{"formula": "Ra2MgMoO6", "sg": "Fm-3m", "case": "neutral vacancy on the radium sublattice, 30-atom supercell, referenced to the pure elements", "xc": "PBEsol", "formation enthalpy [eV]": 8.76}
{"formula": "In4Ga4PSb7", "sg": "Pm", "case": "neutral vacancy on the antimony sublattice (site 3 of 7), 32-atom supercell, referenced to the pure elements", "xc": "r2SCAN", "formation enthalpy [eV]": 2.38}